Simulation summary

Compound  Symmetry  Functional  Excess enthalpy over a mechanical mixture of Cm Cd4Se3Te and Cm Cd4Se3S [meV atom⁻¹]
Cd12Se9TeS2  Cm  GGA-PBEsol  -2.975